According to r2SCAN, SnCoHf in P-62m, hexagonal has a crystallographic density Dx of 11.44 g/cm^3, a ΔE vs. competing phases of 13 meV atom⁻¹, an atomisation energy per atom of 5.16 eV/atom and a D(EF) of 0.21 per eV per atom.

According to r2SCAN, ScAl2N3 in Pmn21 has a crystallographic density Dx of 3.61 g/cm^3, a ΔE vs. competing phases of 56 meV atom⁻¹ and an atomisation energy per atom of 6.02 eV/atom.

At the r2SCAN+rVV10 level, TaSnCu2Te5 in C2221, orthorhombic shows a crystallographic density Dx of 6.67 g/cm^3, a ΔE vs. competing phases of 89 meV atom⁻¹, an atomisation energy per atom of 3.82 eV/atom and a D(EF) of 0.32 per eV per atom.

According to r2SCAN+rVV10, NiAs2S4 in C2/m, monoclinic has a crystallographic density Dx of 3.83 g/cm^3, a ΔE vs. competing phases of 45 meV atom⁻¹ and an atomisation energy per atom of 3.58 eV/atom.

At the r2SCAN level, CrVGe2 in Cm, monoclinic shows a crystallographic density Dx of 6.56 g/cm^3, a ΔE vs. competing phases of 63 meV atom⁻¹, an atomisation energy per atom of 4.09 eV/atom and a D(EF) of 0.39 per eV per atom.

According to r2SCAN, CuMgAs in P4/nmm, tetragonal has a crystallographic density Dx of 5.50 g/cm^3, a ΔE vs. competing phases of 22 meV atom⁻¹ and an atomisation energy per atom of 3.25 eV/atom.

According to r2SCAN, ZrBaN2 in I-42d, tetragonal has a crystallographic density Dx of 5.48 g/cm^3, a ΔE vs. competing phases of 83 meV atom⁻¹ and an atomisation energy per atom of 5.78 eV/atom.

At the r2SCAN+rVV10 level, Sc2Te3 in Fddd, orthorhombic shows a crystallographic density Dx of 5.29 g/cm^3, a ΔE vs. competing phases of -51 meV atom⁻¹ and an atomisation energy per atom of 4.63 eV/atom. When Sc2Te3 (hexagonal) is measured, the density is 5.29 g/cm³ (298 K). When Sc2Te3 (phase not stated) is measured, the cohesive energy is 4.38 eV per atom (heats of formation).

At the r2SCAN level, AuBiCeSrO6 in Pm, monoclinic shows a crystallographic density Dx of 8.15 g/cm^3 and an atomisation energy per atom of 4.97 eV/atom.

At the r2SCAN+rVV10 level, ScAg2Cl7 in P-1, triclinic shows a crystallographic density Dx of 3.49 g/cm^3, a ΔE vs. competing phases of 28 meV atom⁻¹ and an atomisation energy per atom of 3.30 eV/atom.

At the r2SCAN level, Pt2O3 in Ama2, orthorhombic shows a crystallographic density Dx of 11.25 g/cm^3, an atomisation energy per atom of 4.43 eV/atom and a D(EF) of 0.469 per eV per atom.

According to r2SCAN, CrS in P42/mmc, tetragonal has a crystallographic density Dx of 3.46 g/cm^3, a ΔE vs. competing phases of 109 meV atom⁻¹ and an atomisation energy per atom of 4.01 eV/atom. Experiment gives CrS (phase not stated) a density of 3.97 g/cm³ (powder) and a cohesive energy of 824 kJ/mol (heats of formation).

At the r2SCAN level, HfBa2OS3 in C2/m, monoclinic shows a crystallographic density Dx of 5.47 g/cm^3, a ΔE vs. competing phases of 0 meV atom⁻¹ and an atomisation energy per atom of 5.80 eV/atom.

At the r2SCAN level, CaTi5Ag in P1 shows a crystallographic density Dx of 4.68 g/cm^3, a ΔE vs. competing phases of 136 meV atom⁻¹, an atomisation energy per atom of 4.00 eV/atom and a D(EF) of 0.71 per eV per atom.

According to r2SCAN, MoVNbLiB6 in Pnma, orthorhombic has a crystallographic density Dx of 5.66 g/cm^3, a ΔE vs. competing phases of 82 meV atom⁻¹, an atomisation energy per atom of 6.12 eV/atom and a D(EF) of 0.26 per eV per atom.

According to r2SCAN, RhLaSiO5 in C2/c, monoclinic (no spin) has a crystallographic density Dx of 5.91 g/cm^3 and an atomisation energy per atom of 6.12 eV/atom.